DFT results

GGA-PBE predicts that the (110) surface of TiMoSi4 in #22 (d_slab = 8.2 Å) has a work function of 4.2 eV.
PBE+D3(BJ) predicts that an ultrathin sheet of WSTe in #160 (4 layers thick) (remark: doubtful) has a work function of 5.7 eV.
GGA-PBE gives In substituting for W (InW) in a sheet of WTe2 (In doping level: 25%) a work function of 4.5 eV.
rev-vdW-DF2 gives the (100) surface of NbAs in I41md (3.4 Å film) a work function of 5.0 eV.
r²SCAN predicts that the (100) surface of Ta2Si in #140 (d_slab = 9.2 Å) has a work function of 3.8 eV.
GGA-PBE gives the (001) surface of Ag2CuAl2 in #71 (d_slab = 13.6 Å) a work function of 4.2 eV.
GGA-PBE gives the (110) surface of B2 ScAg (d_slab = 9.6 Å) a work function of 3.6 eV.
GGA-PBEsol predicts that the (10-10) surface of NiAs-type SnCu (d_slab = 7.1 Å) has a work function of 4.2 eV.
BLYP gives the (11-20) surface of Ti4C3N in #166 (d_slab = 4.5 Å) a work function of 3.3 eV.
GGA-PBE gives the (0001) surface of Fe3Co2 in #166 (d_slab = 12.3 Å) a work function of 4.4 eV.
PBE+D3 predicts that the (100) surface of Mg2SnSiN4 in I-4 (7.1 Å film) has a work function of 5.1 eV.
GGA-PBE predicts that the (001) surface of FeSi-type RuSi (d_slab = 9.5 Å) has a work function of 4.6 eV.
GGA-PBE gives As substituting for Te (next to 3 Bi and 3 Sb) in a sheet of GeBiSbTe4 (25% As) (remark: doubtful) a work function of 5.1 eV.
GGA-PBEsol predicts that the (0001) surface of Ge in #194 (d_slab = 17.4 Å) has a work function of 4.2 eV. When Ge (Fd-3m) is measured, the work function is 5.02 eV (photoemission).
GGA-PBEsol predicts that a (111) thin film of Mo (~10 Å thick, outermost Mo replaced by Ag) has a work function of 4.2 eV.
GGA-PBE predicts that the (10-10) surface of Nb2CN in R-3m (5.4 Å film) has a work function of 4.3 eV.